According to r²SCAN, V12NiGa3 in Pmmm has a 4p-projected electron count per Ga site in the occupied bands of 2.7 and an occupied Ga 4p band center relative to the Fermi level of -2.95 eV.
According to r2SCAN+U, CuMn2(PO4)3 in P-1 has a m* of holes at 20° from the normal to (001) of 16 m0 and an effective mass of holes in a direction inclined at 17° to [1−10] of 35 m0.